{"compound": "ordered InP0.2Sb0.8", "space_group": "R3m, #160", "method": "PET-OMAD-S (machine-learned potential)", "bulk modulus K [GPa]": 44}